Formula  Space group  System  Functional  Remark  Result  experimental value
Rh₃Ru₁₁  P3m1  Cu_Rh center (site 2 of 3), 11.1% Cu doping  HISS  doubtful: the differences between the cells may be largely numerical noise or rounding  DOS within ~0.4 eV of EF 0.670 states/eV per atom  -
Ga₃Cu₄AgCa₂  C222  Al_Ga center (5-fold site), site fraction 1/9  DFT-PBEsol  -  DOS within ~0.4 eV of EF 0.427 states/eV per atom  -
K2PtSb2  Cmcm  (100) surface, 6.9 Å film  r2SCAN+rVV10  doubtful: the cells may differ in a second way, such as a distortion that only some of them made, so their differences needn't come from the stated change  calculated Eg (direct) 0.812 eV  -
CdIn₂Se₄ (cadmium indium selenide)  I4̄2m  In_Cd× center, supercell size: 28 atoms  hybrid DFT (HSE06)  -  calculated width of the largest electronic gap close to EF 1.556 eV; calculated energy separation between the highest filled and lowest empty states 0.000 eV  undoped CdIn2Se4 (phase not stated): band gap 1.55 eV (298 K)
In₄MgCa₃  P4/mmm  -  HSEsol  -  calculated E_gap 0.0 eV  -
TlCdSb  -  (010) film, about 10 Å thick, with Hg for the outermost Tl  DFT-PBEsol  -  calculated E_gap 0.0 eV  -
Sn₅Si₃Ge₂  Cm  -  TPSS  doubtful: it includes the strain energy of another functional's geometry  formation energy from the elements 0.1 eV/atom  -
CdPb₅S₆  P3̄m1  (101̄0) surface, 7.1 Å thick  DFT (r2SCAN)  -  electron affinity 4.0 eV  -
SnNb₁₄Ta  P4/mmm  -  vdW-DF2  -  DOS within ~0.4 eV of EF 1.167 states/eV per atom  -
Al₂AgLiSe₄  I4̄  v_Se× center, supercell size: 32 atoms  DFT (r2SCAN)  -  mean outward relaxation of the nearest neighbours around the defect 0.009 Å; largest displacement of a host atom 0.617 Å  -
InAlCuAgTe₄  I4̄  -  DFT-PBEsol  -  Debye temperature from elastic constants 195.8 K  -
Mg3Pt4Zn  C2/m  Hg substituting for Zn, 1 in 4  rev-vdW-DF2  -  DOS within ~0.4 eV of EF 0.253 states/eV per atom  -